We ran LAK on r2SCAN geometries on a Ga atom (bonded to 4 O at 1.82 to 1.87 Å) (the lower in coupling of 2 such) in amorphous indium-gallium oxide (1:2 In:Ga) (melt-quench model no. 2, without defects) (remark: such values missed their lab check; a learned potential made the glass; the sign means little, as η is near 1) and found that its ⁷¹Ga C_Q is -18.0 MHz.

We ran B2GP-PLYP-D3(BJ)//ωB97X-D3(BJ) on the gas-phase ion-pair formation e⁻ + GeCl2(NMe2)2 → GeCl(NMe2)2⁺ + Cl⁻ + e⁻ (remark: not checked against measurements) and found that its 0 K thermochemical threshold energy is 6.90 eV.

We ran r2SCAN+rVV10//rev-vdW-DF2 on SiH2Cl adsorbed on Si-terminated hexagonal MoSi2(10-11) (remark: the same calculation in rev-vdW-DF2 missed its lab check; a pose with a barely broken bond is lower; some starts fell apart, so it may be short-lived) and found that its formation energy referenced to gas-phase SiH4, HCl and H2 is -1.61 eV.

We ran DFT-LDA on Zn-doped wurtzite BeO with Zn on 16.7% of cation sites (zero stress, single Be40Zn8O48 SQS, monodomain state) (remark: not checked against measurements) and found that its d33 is 2.0 pm/V, its d31 is -1.1 pm/V, its d15 is -1.7 pm/V and its d33,f piezo coefficient of a clamped thin film (c-axis direction) is 1.44 pm/V.

When polar orthorhombic (Pca21) HfO2 with Nb on 6.25% of the cation sites and N on 3.12% of the anion sites (cell relaxed to zero stress, single Hf30Nb2O62N2 SQS, all units switched together through Pbcm, oxygen penetrating the cation planes) is calculated with HSE06 on r2SCAN+rVV10 geometries, the calculated VBM–CBM gap (at the transition state) is 4.62 eV.

When Mg on In's site in ZnInGaO4 (space group R3m) is calculated with HSE06 hybrid DFT (remark: not checked against measurements), the highest stable charge state is 1 e and the q_min (lowest stable charge state) is -1 e.

When an O atom (bonded to 3 Ga; 2.88 Å from the defect) at an O vacancy holding one H (charge +1; as H on metal; the missing O was bonded to 2 Ga and 1 Zn; nearest metals Ga at 1.8 Å, Zn at 2.2 Å, Ga at 2.8 Å, Ga at 3.1 Å and Ga at 3.3 Å) in amorphous Ga-Zn oxide (Ga:Zn = 2:1) is calculated with HSE06 on r2SCAN geometries (remark: such values missed their lab check; a learned potential made the glass), the C_Q (e²qQ/h) of ¹⁷O is 6.33 MHz.

We ran HSE06 on r2SCAN geometries on an O atom (bonded to 3 Zn at 1.89 to 1.93 Å) in amorphous indium-zinc oxide (1:3 In:Zn) (melt-quench model no. 3, without defects) (remark: such values missed their lab check; a learned potential made the glass) and found that its C_Q (e²qQ/h) of ¹⁷O is 3.92 MHz.

When the reaction Al* + 3 F* + Al(CH3)3(g) → Al vacancy + AlF2(CH3)(g) + AlF(CH3)2(g) at a top Al atom (originally bonded to 5 F) on amorphous form of AlF3 (1.39 nm² surface cell) is calculated with HSE06-D3(BJ)//r2SCAN+rVV10 (remark: r2SCAN+rVV10 missed its lab check on which materials etch; one site of one small amorphous model), the overall reaction energy per atom removed is 3.52 eV.

When an O atom (of a hydroxyl; neighbours In at 2.11 Å (which has 5 O), In at 2.15 Å (5 O); H at 0.990 Å; 0.99 Å from the defect) at interstitial H (charge +1; as a hydroxyl; nearest metals In at 2.6 Å, In at 2.6 Å, In at 2.7 Å, In at 3.2 Å and In at 3.5 Å) in amorphous In-Ga-Zn oxide (In:Ga:Zn = 4:1:1) is calculated with r2SCAN ΔSCF (remark: a learned potential made the glass; the structure isn't a minimum in HSE06; without the cell's charged background, about 0.2 eV higher per unit of positive charge), the oxygen 1s core-level binding energy minus its mean value in the film without defects is 1.07 eV.

When the reaction Al(CH3)3(g) + H* → Al(CH3)2* + CH4(g) (exchange with a surface group; the two bonds swap partners) at a surface Si atom at a step's edge on H-covered 4H-SiC(000-1) with bilayer steps (2.62 nm² cell) is calculated with r2SCAN+rVV10 (remark: not checked against measurements), the reactant adsorption energy (negative if bound) is -0.72 eV, the overall reaction energy, from separated reactants to separated products is -0.15 eV, the E(adsorbed products) − E(separated reactants), before desorption is -0.30 eV and the desorption energy of the gas-phase product is 0.16 eV.

We ran r2SCAN-D4//PBE0-D3(BJ) on the gas-phase reaction Al(CH2CHCH2)(CH3)2 → Al(CH3)2 + CH2CHCH2 (remark: not checked against measurements) and found that its reaction enthalpy at 298 K is 265.6 kJ/mol.

When the etch step (*O)3Si(CH3) + HF(g) + NH3(g) → (*O)2SiF(CH3) + *OH + NH3(g) (HF breaking the Si-O back bond, with NH3 as the proton's relay) on amorphous SiO2 with 4.1 × 10¹⁴ Si-CH3 groups/cm² (scission of the 1.62 Å bond at the Si with starting bonds Si-O 1.62, 1.64, 1.67 Å and Si-C 1.85 Å, in-plane cell area 1.45 nm²) is calculated with HSE06-D3(BJ)//r2SCAN+rVV10 (remark: not checked against measurements; may include the release of crowding strain; one patch of a glass that a learned potential made; one site of one small amorphous model), the energy of the separated products relative to the separated reactants is -0.07 eV and the reaction energy ΔE_r (free reactants to adsorbed products, desorption excluded) is -0.59 eV.

When the transition structure for formation of SiH2IN(CH3)2 and AlHI2 via gas-phase ligand exchange of SiH3N(CH3)2 with AlI3 (singlet-state reaction) is calculated with ωB97X-D3(BJ), the absolute value of the imaginary frequency is 143 cm⁻¹, the length of the extra silicon-aluminum bond connecting the two reaction partners is 2.98 Å, the Mayer bond index of the additional Si–Al bond joining the two reactants is 0.19 and the sum of Hirshfeld charges on the atoms of the first reactant is 0.11 e.

When Cl bound to the Ni vacancy in NiSi (nickel monosilicide) (space group Pnma, No. 62) (Cl coordination: 5 Ni + 1 Si, one Si atom shifted from Si site to Ni site) is calculated with r2SCAN meta-GGA, the net Bader charge of chlorine is -0.58 e and the Cl Bader volume is 15.6 Å3.

When Ta/N co-substituted tetragonal ZrO2 of space group P42/nmc, with Ta on 6.25% of cation sites and N on 3.12% of anion sites (fully relaxed, single Zr30Ta2O62N2 SQS) is calculated with DFT-LDA (remark: not checked against measurements), the average ion-clamped dielectric constant ε_∞ is 5.75.

We ran HSE06 hybrid DFT on sulfur hopping between interstitial positions in β-silicon nitride (space group P6_3/m, No. 176) (path: the lowest for long-range travel along one line, charge -2) (remark: not checked against measurements) and found that its barrier height for migration is 0.13 eV.

When an O atom (bonded to 1 In, 2 Ga and 1 Zn; 3.73 Å from the defect) at interstitial H (charge +1; as a hydroxyl; nearest metals Ga at 2.3 Å, Zn at 2.4 Å, Ga at 2.5 Å, Ga at 2.9 Å and In at 3.3 Å) in amorphous In-Ga-Zn oxide (In:Ga:Zn = 2:1:2) is calculated with LAK on r2SCAN geometries (remark: such values missed their lab check; a learned potential made the glass; includes a lasting rearrangement of the glass), the C_Q (e²qQ/h) of ¹⁷O is 3.03 MHz.

When gaseous ZnCl(NH3) (name: amminechlorozinc) is calculated with ωB97M-V//ωB97X-D3(BJ) (remark: not checked against measurements), the adiabatic ionization energy is 6.08 eV.

We ran HSE06 on r2SCAN+rVV10 geometries on a free-standing HfO2 slab (parent phase: cubic Fm-3m, orientation: (100), cation layers: 5) (clean surface, symmetry-constrained) (remark: not checked against measurements; keeps its phase only while its symmetry is held; the k-mesh can miss a band edge) and found that its average ionization potential of the two surfaces is 8.33 eV, its electron affinity χ (two-surface average) is 3.35 eV and its calculated VBM–CBM gap (counting any surface states) is 4.98 eV.

We ran r2SCAN meta-GGA on V_O defect in the interface region of a-SiO2 on a-InGaZnO4 (layer: amorphous SiO2, distance from interface 2: 3.0 Å, bonded atoms: 2 Si) (remark: one site in one model; one charge is only metastable; the same calculation in HSE06 missed its lab check) and found that its +1/0 trap level above the valence band edge of amorphous InGaZnO4 is 1.66 eV.

When the H_i–Ti_Hf pair in ordered Hf0.5Zr0.5O2 (space group Pc, No. 7) (chemically ordered alloy, most stable configuration at every charge state) is calculated with DD-r2SCAN (remark: the supercell may bias an open shell's anisotropy; not checked against measurements), the P_min (q = -2, E_F at VBM), lowest principal value of the elastic dipole tensor P_ij (P > 0 for expansion) is -4.0 eV, the intermediate principal component of the defect elastic dipole in charge state -2, Fermi energy at the valence-band maximum, positive for a defect that expands the host is 6.7 eV and the highest elastic dipole principal value for the defect with charge -2, Fermi level at the top of the valence band (expansion positive) is 10.6 eV.

When the initially bare monoclinic ZrO2 (-111) surface after exchanging 3.0 O nm⁻² for 2 Cl apiece (1.33 nm² surface cell) is calculated with r2SCAN+rVV10, the number of broken back bonds per cell is 0.0.

We ran harmonic transition-state theory on optB88-vdW//rev-vdW-DF2 on the reaction Pt(MeCp)* → Pt(cyclo[C(CH2)CHCHCHCH])* + H* on Si-terminated PtSi(011) (axes b < a < c) (remark: the same calculation in rev-vdW-DF2 missed its lab check on barriers) and found that its log₁₀ of the forward rate constant k_f (s⁻¹) at 200 °C is 7.2, its log₁₀ of the forward rate constant k_f (s⁻¹) at 300 °C is 8.1, its log₁₀ of the forward rate constant k_f (s⁻¹) at 400 °C is 8.8 and its log10 of the site-normalized backward rate constant in s⁻¹ at unit coverages, 300 °C is 0.7.

We ran HSE06-D3//r2SCAN+rVV10 on HCOOH adsorbed on H-terminated Ge(100)-(2×1) with one H per dimer atom (adsorbed as the whole molecule, 0.78 per square nanometre) (remark: not checked against measurements) and found that its adsorption energy E_ads (negative = exothermic) is -0.34 eV.

We ran r2SCAN meta-GGA on Ga/La co-substituted wurtzite AlN with cation-site fractions of 4.17% Ga and 4.17% La (zero stress, single Al44Ga2La2N48 SQS, monodomain state) (remark: not checked against measurements) and found that its elastic constant C11 is 363 GPa, its elastic constant C12 is 135 GPa, its elastic constant C13 is 106 GPa, its elastic constant C33 is 361 GPa and its elastic constant C44 is 106 GPa.

When an O atom (neighbours Ga at 1.83 Å (which has 4 O), Ga at 2.02 Å (4 O), Zn at 2.12 Å (4 O), In at 2.14 Å (5 O); 1.69 Å from the defect) at an O vacancy (charge +2; the missing O was bonded to 1 In, 1 Ga and 2 Zn; nearest metals Ga at 1.9 Å, In at 2.4 Å, Zn at 2.4 Å, Zn at 2.9 Å and Zn at 3.0 Å) in amorphous InGaZnO_x (In/Ga/Zn molar ratio 3/1/2) (1 eV broadening, energies calibrated against the measured ZnO peak) is calculated with r2SCAN with a full core hole (remark: such values missed their lab check; a learned potential made the glass; includes a lasting rearrangement of the glass), the oxygen K-edge XAS onset (0.25 Mb cross-section threshold) is 532.68 eV, the O K-edge XAS centroid (528–548 eV) is 538.94 eV, the O K-edge XAS peak position (1st of 3 peaks) is 535.5 eV, the O K-edge NEXAFS peak energy (2nd peak out of 3) is 540.7 eV and the oxygen K-edge NEXAFS peak position (3rd peak out of 3) is 547.3 eV.

We ran rev-vdW-DF2 on C atom adsorbed on Ir(111) at a CH precoverage of 7.8 nm⁻² (surface cell area 1.03 nm²) (remark: this method missed its lab check on clean surfaces) and found that its energy of formation from CH4(g) and H2(g) is 2.24 eV and its adsorption energy relative to that on the clean surface (positive = destabilized) is 0.86 eV.

We ran r2SCAN on r2SCAN+rVV10 geometries on intact adsorbed acetic acid on pristine ruthenium (0001) substrate (surface concentration Γ = 0.99 nm⁻²) and found that its work function of the adsorbate-covered surface is 4.10 eV.

When Mo(N(CH3)2)4/SiCl4/H2 thermal ALD of Mo3Si on Si-terminated Mo3Si(110) (doses: 10 Pa for 2 s then 100 Pa for 10 s then 100 Pa for 10 s, with 5 s purges) is calculated with a mean-field microkinetic model on r2SCAN+rVV10//rev-vdW-DF2 (worse than guessing on published processes) (remark: this model missed its lab check; growth from the precursor alone may be false; the model has no sink for the precursor's carbon, so any that stays limits growth; saturation is unsure, as dense layers rebuild the surface; no growth of Mo3Si, with solid C favoured; that may be false, as this functional puts deposition too far uphill; not yet steady), the net areal density of Mo atoms added per cycle at 100 °C is 0.12 atoms/nm² and the net areal density of Si atoms added per cycle at 100 °C is 0.089 atoms/nm².

When an O atom (neighbours Zn at 1.87 Å (which has 4 O), Zn at 1.91 Å (4 O), In at 2.00 Å (5 O)) in amorphous In-Zn oxide (In:Zn = 1:1) (defect-free, quenched sample 1) is calculated with HSE06 ΔSCF on r2SCAN geometries (remark: not checked against measurements; a learned potential made the glass), the oxygen 1s core-level binding energy minus its mean value in the film without defects is -0.19 eV.

When the reaction Mo(C4H6)(CO)3(g) + e⁻ → Mo(C4H6)(CO)2⁻(g) + CO(g) (ligand: butadiene) is calculated with ωB97M-V//ωB97X-D3(BJ) (remark: not checked against measurements), the 0 K thermochemical threshold energy is 0.40 eV.